Simulation summary

Task: estimate the HSE06 on r2SCAN geometries result for an O atom (bonded to 1 In, 1 Ga and 1 Zn at 1.84 to 2.05 Å) in amorphous In-Ga-Zn oxide (In:Ga:Zn = 1:2:1) (defect-free, quenched sample 2) (remark: such values missed their lab check; a learned potential made the glass).
Answer: ¹⁷O QCC (C_Q) 5.76 MHz

Q: What does DFT (PBEsol) give for Lu3Cu4Si4 (space group Immm) (r2SCAN structure, axes a < b < c)?
A: The resistivity–mean free path product for transport along a, constant-λ approximation is 19.3 ×10⁻¹⁶ Ω m², the ρ₀λ product along b (constant mean free path approximation) is 27.8 ×10⁻¹⁶ Ω m², the resistivity–mean free path product for transport along c, constant-λ approximation is 44.5 ×10⁻¹⁶ Ω m² and the ρ0λ from the directionally averaged conductivity in the constant-mean-free-path approximation is 27.2 ×10⁻¹⁶ Ω m².

Q: What does DD-RSH-CAM give for P on N's site in wurtzite AlN (space group P63mc) (remark: this charge state isn't settled)?
A: The dNN(P–N) at q = +6 is 1.70 Å, the phosphorus displacement from the lattice site in the +6 charge state is 1.64 Å, the dNN(P–N) at q = +2 is 1.89 Å, the phosphorus displacement from the lattice site in the +2 charge state is 0.45 Å, the dNN(P–Al) at q = +1 is 2.21 Å and the phosphorus displacement from the lattice site in the +1 charge state is 0.01 Å.

Q: What does r2SCAN meta-GGA give for a Ga atom (bonded to 4 O; 3.50 Å from the defect) at an O vacancy holding one H (charge -1; as H on metal; the missing O was bonded to 1 In and 2 Ga; nearest metals Ga at 1.9 Å, Ga at 2.1 Å, In at 2.2 Å, In at 3.5 Å and Ga at 3.7 Å) in In-Ga-O in the amorphous phase (In:Ga at. ratio 1:1) (remark: such values missed their lab check; a learned potential made the glass; metals trap two of the electrons, and in HSE06 such forms are almost never as stable as charge +1)?
A: The gallium-71 quadrupolar coupling C_Q is 24.2 MHz and the asymmetry parameter of the nuclear quadrupole interaction is 0.59.

Q: What does optB88-vdW//r2SCAN+rVV10 give for PH3 adsorbed on amorphous Si2N2O with surface coverages of 1.7 nm⁻² for NH2, 3.4 nm⁻² for OH and 3.4 nm⁻² for NH (1.18 nm² supercell) (remark: not checked against measurements; one patch of a glass that a learned potential made; the slab has a lower form)?
A: The non-dissociative adsorption energy (negative if bound) is -0.39 eV.

Q: What does r2SCAN+rVV10//rev-vdW-DF2 give for CH3C(CH)NCHCHNC(CH2)CH3 adsorbed on Al/Ni-terminated NiAl(110) (remark: the same calculation in rev-vdW-DF2 missed its lab check)?
A: The ΔE_form with CH4, NH3 and H2 gases as the energy reference is 9.56 eV.

Q: What does r2SCAN ΔSCF give for an O atom (neighbours Ga at 1.88 Å (which has 4 O), Ga at 1.91 Å (4 O), Zn at 2.13 Å (4 O), Zn at 2.28 Å (4 O); 2.75 Å from the defect) at interstitial H (charge -1; as H on metal; nearest metals Zn at 1.6 Å, Ga at 2.6 Å, Zn at 2.6 Å, Zn at 3.0 Å and Ga at 3.1 Å) in amorphous Ga-Zn oxide (Ga:Zn = 1:1) (remark: not checked against measurements; a learned potential made the glass; usually not the lowest form at this charge; without the cell's charged background, about 0.2 eV higher per unit of positive charge)?
A: The O 1s chemical shift in binding energy, referenced to the average of all O sites in the defect-free film is -0.15 eV.

Q: What does PBEsol on HSE06 geometries give for Ga_Si in alpha-quartz silicon(IV) oxide (charge +1, spin 1, about C1 symmetry, nucleus: O with 2 Si at 1.59 to 1.64 Å, 2.56 Å from the atom with the most spin) (remark: HSE06, which gave the structure, may spread the hole too far)?
A: The a_iso(¹⁷O) is -0.33 MHz, the ¹⁷O anisotropic hfi parameter (A∥ − a)/2 is -4.52 MHz, the quadrupolar coupling constant χ of oxygen-17 is -4.80 MHz and the atomic spin population (Voronoi partitioning) is 0.057 electrons.

Task: estimate the r2SCAN+rVV10 result for iron-doped HfO2 in the polar Pca2_1 phase, Fe on 6.25% of cation sites with compensating V_O on 1.56% of O sites (fully relaxed (zero stress), one Hf30Fe2O63 SQS realization, single ferroelectric domain, Voigt axes 1 ∥ long lattice vector and 3 ∥ P counted from fluorite) (remark: not checked against measurements).
Answer: C44 86 GPa, C55 82 GPa and C66 125 GPa

Task: estimate the PBEsol ΔSCF on HSE06 geometries result for an N atom (bonded to 3 Si at 1.69 to 2.14 Å; 2.7 Å from the defect's centre; 3.4 Å into the amorphous Si3N4 from the interface at the Ga face (0001) of GaN) at an N vacancy (charge -1; 3.7 Å into the amorphous Si3N4 from the interface at the Ga face (0001) of GaN) in a stack of Si3N4 on the polar planes of GaN (remark: atoms' shifts narrowly missed their lab check; one small model of the interface; includes a wider rearrangement of the stack; atoms move off their sites).
Answer: final-state contribution to the N 1s core-level shift relative to the same atom without the defect -0.57 eV

Task: estimate the transition-state theory on r2SCAN+rVV10 result for the reaction Hf(NEtMe)4 → C12H31HfN4* + H* (by C-H scission; Hf(NEtMe)4 = tetrakis(ethylmethylamido)hafnium) at a full inhibitor layer of 3-hexyne (bound by hexyne → C6H9* + ½ H2; 2.7 per nm²), less one molecule per cell, on clean copper (111) surface (in-plane cell area 1.48 nm², pressure of the gas 10 Pa) (remark: not checked against measurements; the inhibitors move aside, over an unknown barrier; with estimated vibrations).
Answer: Arrhenius activation energy for reaction from the adsorbed state (250 °C) 1.06 eV, log10 of the prefactor of the reaction from the adsorbed state in s⁻¹ at 250 °C 12.4, log10[k(250 °C)/s⁻¹] for the adsorbed precursor state reacting 2.2 and base-10 logarithm of the reactive sticking coefficient, 250 °C -9.0

Q: What does optB88-vdW//rev-vdW-DF2 give for H atom transfer from adsorbed SiH3CH3 to the Si-terminated (112) surface of tetragonal WSi2, leaving SiH2CH3* (remark: the same calculation in rev-vdW-DF2 missed its lab check)?
A: The activation energy from the adsorbed reactant is 0.42 eV and the ETS relative to the gas-phase reactant is 0.04 eV.

Q: What does RPBE + transition-state theory with r2SCAN vibrations give for Si_Ni-V_Ni pair in dinickel silicide (space group Pnma) (remark: the same calculation in r2SCAN missed its lab check on diffusion in compounds)?
A: The log₁₀ of the defect's own diffusivity parallel to a (cm²/s, not multiplied by defect concentration) at 300 °C is -12.7.

Task: estimate the DFT (PBEsol) result for erbium-doped Hf0.5Zr0.5O2 in the polar Pca2_1 phase, Er on 6.25% of cation sites with compensating V_O on 1.56% of O sites (biaxially strained (+2%) (111) film, one Hf15Zr15Er2O63 special quasi-random supercell, monodomain state, direction 1 the long axis and direction 3 the polar axis, with P measured from fluorite) (remark: not checked against measurements).
Answer: piezoelectric coefficient e33 -1.21 C/m², piezoelectric coefficient e31 -2.02 C/m², piezoelectric coefficient e32 -1.76 C/m², piezoelectric coefficient e15 -0.31 C/m² and piezoelectric coefficient e24 0.76 C/m²

Task: estimate the r2SCAN meta-GGA result for an O atom (bonded to 4 In; 2.69 Å from the defect) at an O vacancy (charge +2; the missing O was bonded to 3 In; nearest metals In at 2.1 Å, In at 2.6 Å, In at 3.4 Å, In at 3.5 Å and In at 3.5 Å) in In-Zn-O in the amorphous phase (In:Zn at. ratio 2:1) (remark: not checked against measurements; a learned potential made the glass; without the cell's charged background, about 0.2 eV higher per unit of positive charge; with the core hole its sign may differ).
Answer: initial-state contribution to the O 1s binding energy shift from the average over O atoms in the defect-free film 0.20 eV and initial-state ΔBE(O 1s) vs. the same atom without the defect 0.32 eV

Task: estimate the r2SCAN meta-GGA result for W_Al in Al3 N4 Y1 (space group Cm) (chemically ordered alloy, 2a site, 4 N neighbors, mean bond length 1.96 Å) (remark: this charge state isn't settled).
Answer: Bader charge on W for defect charge state q = +1 1.78 e

Task: estimate the rev-vdW-DF2 result for SiCl2CH3 adsorbed on Si-terminated TiSi(210) (axes b < c < a).
Answer: Bader net charge Q_ads -0.68 e, work function change upon adsorption at one adsorbate per 0.97 nm² -0.03 eV and ω_max of the adsorbate (harmonic) 3034 cm^-1

Q: What does harmonic transition-state theory on rev-vdW-DF2 give for the reaction N2* → 2 N* on Si-terminated HfSi(210) (axes b < c < a) (remark: this method missed its lab check on barriers)?
A: The log₁₀ of the forward rate constant kf (s⁻¹) at 200 °C is 4.1, the log₁₀ of the forward rate constant kf (s⁻¹) at 300 °C is 5.3, the log₁₀ of the forward rate constant kf (s⁻¹) at 400 °C is 6.2, the log₁₀(k_−1/s⁻¹), reverse step, per site with θ = 1 for each reacting adsorbate, T = 300 °C is -10.1 and the log10 of the reactive sticking probability at 300 °C is -3.6.

Task: estimate the r2SCAN+SOC result for Na1 O4 Pd3 (space group Pm-3n) (r2SCAN-relaxed structure).
Answer: areal ballistic conductance for transport normal to the (001) plane 0.317 ×10¹⁵ S/m², areal ballistic conductance for transport normal to the (110) plane 0.346 ×10¹⁵ S/m² and areal ballistic conductance for transport normal to the (111) plane 0.365 ×10¹⁵ S/m²

Q: What does HSE06 on r2SCAN geometries give for an O atom (bonded to 4 Zn; 2.92 Å from the defect) at interstitial H (charge +1; as a hydroxyl; nearest metals Zn at 2.5 Å, Zn at 2.6 Å, In at 2.8 Å, Zn at 2.8 Å and Zn at 2.9 Å) in amorphous In-Ga-Zn oxide (In:Ga:Zn = 1:1:2) (remark: such values missed their lab check; a learned potential made the glass)?
A: The ¹⁷O QCC (C_Q) is -0.93 MHz.

Task: estimate the HSE06 ΔSCF on r2SCAN geometries result for a Zn atom (neighbours O at 2.02, 2.05, 2.06, 2.07 and 2.10 Å; nearest metal Zn at 2.78 Å) in a-InGaZnO4 (cooling rate 3 K/ps) (non-defective cell, melt-quench realization 3) (remark: not checked against measurements; a learned potential made the glass).
Answer: Zn 2p chemical shift in binding energy, referenced to the average of all Zn sites in the defect-free film -0.19 eV

Task: estimate the r2SCAN with semicore states result for an O atom (bonded to 2 In and 2 Ga at 1.84 to 2.41 Å) in amorphous 4:2:3 indium-gallium-zinc oxide (non-defective cell, melt-quench realization 6) (remark: such values missed their lab check; a learned potential made the glass).
Answer: ¹⁷O QCC (C_Q) 2.46 MHz

Q: What does rev-vdW-DF2 on r2SCAN+rVV10 geometries give for one Y atom on free-standing pristine monolayer 1H-MoTe2 (remark: not checked against measurements; a trap on the path costs more to leave; assumes that the spin changes freely)?
A: The energy barrier for passing through the monolayer from the landing site is 1.07 eV.

Task: estimate the r2SCAN+rVV10 result for a freestanding (111)-oriented HfO2 thin film 5 cation layers thick, cut from the ferroelectric orthorhombic Pca2_1 phase (bulk P along [001], HCl surface density of 1 per 45 Å² on each of the two faces) (remark: not checked against measurements).
Answer: mean cation Bader charge QB in cation layer 1 from the positively polarised surface 2.65 e, mean cation Bader charge QB in cation layer 2 from the positively polarised surface 2.67 e, mean cation Bader charge QB in cation layer 3 from the positively polarised surface 2.66 e, mean cation Bader charge QB in cation layer 4 from the positively polarised surface 2.67 e and mean cation Bader charge QB in cation layer 5 from the positively polarised surface 2.65 e